CuAu-ordered Ga$_2$SbAs [#115], 1 + 1 superlattice; GGA-PBEsol; V/N 25.6 Å3/atom
orthorhombic GaInPSb [#25]; revPBE+D3(BJ); calculated energy band gap 0.00 eV
orthorhombic HfSnO$_4$ [#65]; GGA-PBEsol; calculated energy band gap 2.08 eV
Ta3Ti3BSi2 [P-62m], 1 + 1 superlattice; GGA-PBE; formation energy from the elements -0.56 eV atom⁻¹
IrO2, sheet; r2SCAN+D3(BJ); formation energy from the elements -0.55 eV atom⁻¹
tetragonal CuSrBaO$_2$Te [#123], 2 + 2 superlattice; GGA-PBE; calculated energy band gap 0.00 eV
SnSeTe, two-dimensional (2D) nanosheet; PBE+D3(BJ); a 3.935 Å; average distance from each atom to its closest neighbor 2.818 Å; distance between the outermost atomic planes 3.427 Å
Ba3SrBiSb [Pmmm], 2 + 2 superlattice; GGA-PBE; V/N 43.9 Å3/atom
rhombohedral perovskite AlBiO$_3$; MACE-MPA-0 (machine-learned potential); V/N 11.6 Å3/atom
RbLiS [P4/nmm]; GGA-PBEsol; formation energy from the elements -1.23 eV atom⁻¹
tetragonal In$_2$PAs [#115]; r²SCAN; a 4.247 Å; unit-cell parameter c 6.005 Å; crystal density 5.144 g/cm^3; average distance from each atom to its closest neighbor 2.587 Å; mean nearest-neighbour (NN) distance of arsenic for a coordination number of 4 2.629 Å
Bi$_2$Se$_3$, two-dimensional (2D) nanosheet, two layers, turned 180°, Se over Se; PBE+D3(BJ); CBM depth below vacuum 5.00 eV